Simulation summary

Q: What does r²SCAN give for WPd5Pt6 (Immm)?
A: The states at the Fermi level per eV per atom of its element (W 5d) is 0.70, the states at the Fermi level per eV per atom of its element (Pd 4d) is 1.01 and the states at the Fermi level per eV per atom of its element (Pt 5d) is 0.98.

Task: estimate the r²SCAN result for Ba3OsO6 (P-1).
Answer: states at the Fermi level per eV per atom of its element (Ba 5d) 0.063, states at the Fermi level per eV per atom of its element (Os 5d) 1.14 and states at the Fermi level per eV per atom of its element (O 2p) 0.18

Task: estimate the r²SCAN result for Pt3GeBi2 (Cmcm).
Answer: states at the Fermi level per eV per atom of its element (Pt 5d) 0.26, states at the Fermi level per eV per atom of its element (Ge 4s) 0.093, states at the Fermi level per eV per atom of its element (Ge 4p) 0.25, states at the Fermi level per eV per atom of its element (Bi 6s) 0.050 and states at the Fermi level per eV per atom of its element (Bi 6p) 0.39

Task: estimate the r²SCAN result for Hg3PF6 (P-31m).
Answer: states at the Fermi level per eV per atom of its element (Hg 5d) 0.012, states at the Fermi level per eV per atom of its element (P 3p) 0.002 and states at the Fermi level per eV per atom of its element (F 2p) 0.003

Task: estimate the r²SCAN result for Ca2Rh3PdSn4 (P-4m2).
Answer: states at the Fermi level per eV per atom of its element (Ca 3d) 0.46, states at the Fermi level per eV per atom of its element (Rh 4d) 0.77, states at the Fermi level per eV per atom of its element (Pd 4d) 0.40, states at the Fermi level per eV per atom of its element (Sn 5s) 0.062 and states at the Fermi level per eV per atom of its element (Sn 5p) 0.57

Q: What does r²SCAN give for WFeB3 (Cmcm)?
A: The states at the Fermi level per eV per atom of its element (W 5d) is 0.59, the states at the Fermi level per eV per atom of its element (Fe 3d) is 0.79 and the states at the Fermi level per eV per atom of its element (B 2p) is 0.080.

Task: estimate the r²SCAN result for YZnSn2 (P4/nmm).
Answer: states at the Fermi level per eV per atom of its element (Y 4d) 0.62, states at the Fermi level per eV per atom of its element (Zn 3d) 0.010, states at the Fermi level per eV per atom of its element (Sn 5s) 0.040 and states at the Fermi level per eV per atom of its element (Sn 5p) 0.35

Task: estimate the r²SCAN result for SrY2Si6 (P6/mmm).
Answer: states at the Fermi level per eV per atom of its element (Sr 4d) 0.31, states at the Fermi level per eV per atom of its element (Y 4d) 0.53 and states at the Fermi level per eV per atom of its element (Si 3p) 0.32

Task: estimate the r²SCAN result for BaMgCuGe2 (I-4m2).
Answer: states at the Fermi level per eV per atom of its element (Ba 5d) 0.25, states at the Fermi level per eV per atom of its element (Cu 3d) 0.12, states at the Fermi level per eV per atom of its element (Ge 4s) 0.020 and states at the Fermi level per eV per atom of its element (Ge 4p) 0.43

Q: What does r²SCAN give for MgAu5Te (P4/mmm)?
A: The states at the Fermi level per eV per atom of its element (Au 5d) is 0.11, the states at the Fermi level per eV per atom of its element (Te 5s) is 0.012 and the states at the Fermi level per eV per atom of its element (Te 5p) is 0.97.

Task: estimate the r²SCAN result for Ti2Ta8Ru (C2/m).
Answer: states at the Fermi level per eV per atom of its element (Ti 3d) 1.56, states at the Fermi level per eV per atom of its element (Ta 5d) 0.94 and states at the Fermi level per eV per atom of its element (Ru 4d) 0.29

Q: What does r²SCAN give for MgNi4Sn (F-43m)?
A: The states at the Fermi level per eV per atom of its element (Ni 3d) is 1.08, the states at the Fermi level per eV per atom of its element (Sn 5s) is 0.13 and the states at the Fermi level per eV per atom of its element (Sn 5p) is 0.48.

Task: estimate the r²SCAN result for CaMg3Ag4 (P4/mmm).
Answer: states at the Fermi level per eV per atom of its element (Ca 3d) 0.57 and states at the Fermi level per eV per atom of its element (Ag 4d) 0.029

Q: What does r²SCAN give for Hf5Al (Cmmm)?
A: The states at the Fermi level per eV per atom of its element (Hf 5d) is 1.00 and the states at the Fermi level per eV per atom of its element (Al 3p) is 0.21.

Q: What does r²SCAN give for Nb2Fe3Zn (P63/mmc)?
A: The states at the Fermi level per eV per atom of its element (Nb 4d) is 1.08, the states at the Fermi level per eV per atom of its element (Fe 3d) is 0.65 and the states at the Fermi level per eV per atom of its element (Zn 3d) is 0.029.

Task: estimate the r²SCAN result for Pd3SbO8 (R-3m).
Answer: states at the Fermi level per eV per atom of its element (Pd 4d) 0.52, states at the Fermi level per eV per atom of its element (Sb 5s) 0.00, states at the Fermi level per eV per atom of its element (Sb 5p) 0.11 and states at the Fermi level per eV per atom of its element (O 2p) 0.19